Compound  Symmetry  System  Method  Result
Ca2Au2AsSb  P3m1  +1% biaxial strain in the (0001) plane  MN15-L  DOS near EF (about ±0.2 eV) 0.088 states/eV per atom
CsRuO₃  No. 166  constrained to the RbRuO₃ lattice  PBEsol  theoretical bandgap 0.0 eV